Simulation summary

Calculations on vacancy-assisted cadmium migration in vanadium mononitride (VN) in P-6m2, No. 187 (N sublattice, paired with V_N, rich limits at the elemental references or the onset of spontaneous vacancy formation, other compounds not considered) with optB86b-vdW on r2SCAN geometries (remark: the same calculation in r2SCAN missed its lab check; a structure wasn't relaxed in its final electronic state; an upper bound; diffusion in real samples may be far faster) yield a diffusion activation energy at the equilibrium vacancy concentration under V-rich conditions of 3.36 eV and a diffusion activation energy at the equilibrium vacancy concentration under N-rich conditions of 6.09 eV.